Calculated properties

Compound, Symmetry, Theory, Remark, ΔE_mix vs. Imm2 BaZnCdGa2 and Imm2 BaLiCdGa2 [meV per atom]
Ba3LiZn2Cd3Ga6, No. 5, SOGGA11, doubtful: it includes the strain energy of another functional's geometry, -0.596